Formula & Space group & System & Method & Remark & Result \\
\hline
amorphous InGaZnO_x (In/Ga/Zn molar ratio 3/1/2) & - & O atom (bonded to 3 In and 1 Zn; 3.09 Å from the defect) at interstitial H (charge -1; as H on metal; nearest metals Zn at 1.6 Å, Zn at 1.8 Å, Zn at 3.0 Å, Zn at 3.6 Å and Ga at 3.7 Å) & r²SCAN & not checked against measurements; a learned potential made the glass; usually not the lowest form at this charge; includes a lasting rearrangement of the glass; without the cell's charged background, about 0.2 eV higher per unit of positive charge; with the core hole its sign may differ & initial-state O 1s core-level binding energy shift relative to the O average in the defect-free film -0.19 eV; O 1s binding energy shift in the initial-state approximation, relative to the same atom without the defect -0.33 eV \\
insertion VOCl₃(g) + SiCl₂(g) → VO(SiCl₃)Cl₂(g) & - & - & ωB97X-D3(BJ) & a species has a lower, rearranged form & ΔS_rxn at 298 K and 1 bar -163.0 J/(mol K); ZPE contribution to the enthalpy of reaction 4.9 kJ mol⁻¹ \\
m-HfO₂ & - & Cd atom occupying a Hf lattice site, charge -1, spin 1/2, about C1 symmetry, nucleus: O with 2 Hf at 2.08 to 2.13 Å, 1 O at 2.39 Å and 1 Cd at 2.46 Å, with the most spin & r2SCAN on HSE06 geometries & this charge is never the stable one; in a test radical the isotropic part was over 25% off the all-electron value & isotropic hyperfine parameter a for ¹⁷O -80.1 MHz; ¹⁷O dipolar hyperfine coupling T (A∥ = a_iso + 2T) -98.7 MHz \\
F at an interstitial site in amorphous In-Ga-Zn oxide (In:Ga:Zn = 2:1:3 at. ratio) & - & site where it relaxes to a fluoride ion in the -1 charge state, d(F–Zn) = 2.09 Å, d(F–In) = 2.27, 2.37 Å, EF = EC, μ_F = ½E(F₂) & DD-PBE0 & a learned potential made the glass; not checked against measurements; one site in one model & E_form, charge state -1 -3.56 eV \\
cyclo[C(CH₂CH₃)CH₂CH₂CH₂CH]* on Al/Ru-terminated RuAl(110) & - & - & r2SCAN+rVV10//rev-vdW-DF2 & the same calculation in rev-vdW-DF2 missed its lab check on binding energies; the slab's lower magnetic state isn't used & G_ads (harmonic), 10 Pa, 200 °C -0.25 eV; G_ads (harmonic), 10 Pa, 300 °C 0.04 eV; G_ads (harmonic), 10 Pa, 400 °C 0.32 eV \\
beta-ZrF₄ (1̄11) & - & ligand transfer F* + Hhfac → hfac* + HF, which hands hfac to a top Zr atom (originally bonded to 6 F), lateral cell area of 1.80 nm² & RPBE//r2SCAN+rVV10 & not checked against measurements & reactant adsorption energy before reaction (negative means binding) 0.30 eV; overall reaction energy, separated reactants to separated products 0.65 eV; energy change from the separated reactants to the products as adsorbed, desorption not included 1.11 eV; product desorption energy -0.46 eV \\
pristine Ir(111) & - & band of the C-H stretch of CH3 bonded to N (the lower in wavenumber of 2 such; 3 modes per cell) at the reacting site after the step Hf(NMe2)4 → Hf(NMe2)3* + NMe2*, lateral cell size 1.0 nm² & rev-vdW-DF2 & the product may have lower forms & mean bond length ⟨r⟩ of the stretching bonds 1.112 Å \\
amorphous In₂O₃ & - & In atom (with a share of the trapped electrons; neighbours O at 2.16, 2.18, 2.19, 2.25 and 2.53 Å; nearest metal In at 2.85 Å; 3.92 Å from the defect) at interstitial H (charge -1; as a hydroxyl; nearest metals In at 2.6 Å, In at 2.7 Å, In at 2.8 Å, In at 3.5 Å and In at 3.6 Å) & LAK ΔSCF on r2SCAN geometries & not checked against measurements; a learned potential made the glass; the structure isn't a minimum in HSE06; it may ionize in a larger cell; metals trap two of the electrons, and in HSE06 such forms are almost never as stable as charge +1; includes a lasting rearrangement of the glass; without the cell's charged background, about 0.2 eV higher per unit of positive charge & ΔEB(In 3d) with respect to the pristine-film In average -0.12 eV \\
luzonite Ga₃AlAs₄ & #215 & Au atom occupying a Ga lattice site, atomically ordered alloy & r²SCAN & this charge state isn't settled & nearest-neighbour Au–As distance, charge state 0 2.51 Å; distance of the Au atom from the lattice site, charge 0 0.01 Å \\
MoOCl4 adsorbed on Si-terminated tetragonal MoSi2(112) precovered with 5.6 I per nm² & - & 1.24 nm² cell & rev-vdW-DF2 & the surface itself rearranges; the layer rearranges into a higher form than its reference, and a lower one may exist; the search may have missed a lower arrangement of the layer & q_ads (Bader) -1.47 e; work function change upon adsorption, ΔΦ 0.23 eV; largest harmonic frequency of the adsorbed species 702 cm⁻¹ \\
SiCl₄ on EtCp-precovered (1.9 nm⁻²) Ni/Si-terminated NiSi(111) & - & simulation cell of 1.54 nm² in the surface plane & rev-vdW-DF2 & this method missed its lab check on clean surfaces & adsorption energy ΔE_ads (exothermic negative) -0.46 eV \\
GaP & - & Cu atom occupying a Ga lattice site, 0 charge state, spin-1, near-C_3v symmetry & HSE & sensitive to the k-mesh & net spin magnetization summed over all Cu sites 0.38 electrons; net spin magnetization summed over all Ga sites 0.18 electrons; net spin magnetization summed over all P sites 1.44 electrons \\
alpha-Al₂O₃ & - & Ca atom occupying an Al lattice site, charge 0, spin 1/2, about C1 symmetry, nucleus: O with 3 Al at 1.86 to 1.96 Å, 1 O at 2.12 Å and 1 Ca at 2.15 Å, with the most spin & HSE & - & p-orbital spin population in the atom's PAW sphere 0.397 electrons \\
4H-SiC & P63mc & P on C's site next to Sc on Si's site, 4H polytype, charge +1, spin 1/2, on the quasi-cubic site of C and the quasi-cubic site of Si, about Cs symmetry, nucleus: C with 3 Si at 1.83 to 1.85 Å and 1 Sc at 2.07 Å, 3.68 Å from the atom with the most spin, mean of 2 alike & PBEsol on HSE06 geometries & - & Voronoi spin population of the atom 0.032 electrons \\
(001)-oriented anatase TiO₂ after surface hydroxylation (4.7 × 10¹⁴ terminal OH groups/cm²) & - & C atom (bonded to 3 H and C) of intact adsorbed MeCHO, areal coverage of 0.78 per square nanometer & r2SCAN+rVV10 & the real surface's full reconstruction is left out; at best metastable, as a reacted form is lower & bond length d(C-H) 1.09 Å; d_C-C 1.48 Å; height h above the top non-H atom of the adsorbate-free slab 2.2 Å \\
amorphous In-Ga-Zn oxide (In:Ga:Zn = 3:2:1) & - & O atom (bonded to 2 In and 1 Ga; to 3 In and 1 Ga without the defect; 2.12 Å from the defect) at an O vacancy (charge +2; the missing O was bonded to 2 In, 1 Ga and 1 Zn; nearest metals In at 2.4 Å, In at 2.5 Å, Ga at 2.6 Å, Zn at 2.9 Å and Zn at 3.0 Å) & HSE06 on r2SCAN geometries & such values missed their lab check; a learned potential made the glass & ¹⁷O quadrupolar coupling constant C_Q 5.90 MHz \\
amorphous InGaZnO_x (In/Ga/Zn molar ratio 5/1/3) & - & In atom (neighbours O at 2.11, 2.12, 2.13, 2.14 and 2.21 Å; nearest metal In at 3.09 Å; 5.58 Å from the defect) at an O vacancy holding one H (charge 0; as H on metal; the missing O was bonded to 1 Ga and 2 Zn; nearest metals Zn at 1.6 Å, Zn at 2.0 Å, Ga at 2.3 Å, In at 3.1 Å and Ga at 3.4 Å) & HSE06 on r2SCAN geometries & a learned potential made the glass; it may ionize in a larger cell; this form is never the stable one in HSE06 & integrated s spin density within the atom's PAW sphere 0.014 electrons; p-orbital spin population in the atom's PAW sphere 0.015 electrons; on-site d spin population (PAW sphere) 0.010 electrons \\
amorphous ternary oxide containing gallium and zinc in a mole ratio of 1 to 5 & - & O atom (bonded to 1 Ga and 3 Zn; 2.56 Å from the defect) at an O vacancy holding two H (charge +2; as one H on metal and a hydroxyl; the missing O was bonded to 1 Ga and 3 Zn; nearest metals Ga at 1.7 Å, Zn at 2.1 Å, Zn at 2.1 Å, Zn at 2.3 Å and Zn at 3.4 Å) & LAK on r2SCAN geometries & such values missed their lab check; a learned potential made the glass & ¹⁷O quadrupolar coupling constant C_Q -2.73 MHz \\
α-cristobalite SiO₂(101) slab bearing 4.9 single silanols (≡Si-OH) per square nanometer of surface & - & band of the C-C stretch of CH3 bonded to C (mixed with the rock of CH3 bonded to C; one mode per cell) at the reacting site before the step O-Ru(EtCp)* + N2H4 → O-Ru(NHNH2)* + EtCpH (earlier: Ru(EtCp)(dmpd) binds at O-H and loses dmpd as Hdmpd; dmpd = 2,4-dimethylpentadienyl), lateral cell size 1.6 nm² & GGA-PBEsol & such values missed their lab check in r2SCAN+rVV10; another conformer than in r2SCAN+rVV10 & band position (harmonic approximation) 963 cm⁻¹ \\
(CH3)3CNH2 adsorbed on Mo(110) precovered with 1.7 PhEt per nm² & - & 1.75 nm² cell, PhEt: ethylbenzene & optB88-vdW//rev-vdW-DF2 & the same calculation in rev-vdW-DF2 missed its lab check on clean surfaces; the search may have missed a lower arrangement of the layer; the clean surface's cell may differ in width & ΔE_ads relative to the clean surface (positive = weaker adsorption) 0.11 eV \\
zinc-blende SiGe & #216 & vanadium interstitial, an ordered alloy, charge +1, spin 2, about Td symmetry, nucleus: Ge with 4 Si at 2.38 to 2.40 Å, 4.89 Å from the atom with the most spin, mean of 4 alike & HSE & the ground state is unsure; a mean over unlike nuclei or directions & Voronoi spin population of the atom 0.010 electrons; PAW-sphere s spin population of the atom 0.003 electrons; integrated d spin density inside the atomic PAW sphere 0.002 electrons \\
Al₂O₃-covered GaN(0001) & - & N atom (bonded to 3 Ga at 1.92 Å; 2.2 Å from the defect's centre; 3.9 Å into the GaN from the interface at the Ga face (0001) of GaN) at a Ga vacancy (charge 0; spin moment 3 μB; 6.1 Å into the GaN from the interface at the Ga face (0001) of GaN) in a stack & r2SCAN ΔSCF on HSE06 geometries & atoms' shifts narrowly missed their lab check; one small model of the interface; the glass has partly ordered; the mean of any spin-split line & N 1s XPS chemical shift relative to the average binding energy inside defect-free GaN -1.19 eV \\
substitutional C on the Ga site near the interface of Si₃N₄ on the polar faces of GaN & - & 5.7 Å deep in GaN, interface 1, Ga-face (0001) GaN/Si₃N₄ & r²SCAN & one site in one model; one charge is only metastable; the same calculation in HSE06 missed its lab check & ε(+1/0) − E_VBM, GaN 2.52 eV \\
cubic diamond (C) & - & substitutional Hf impurity, charge +1, spin 1/2, about Cs symmetry, nucleus: C with 4 C at 1.51 to 1.55 Å, 2.19 Å from the atom with the most spin, mean of 2 alike & HSE & - & smallest-magnitude principal value of the ¹³C hyperfine tensor 4.81 MHz; ¹³C hyperfine principal value A2 (intermediate in magnitude) 4.99 MHz; largest-magnitude principal value of the ¹³C hyperfine tensor 11.9 MHz; core-polarization contribution to the ¹³C isotropic hyperfine coupling constant -1.91 MHz \\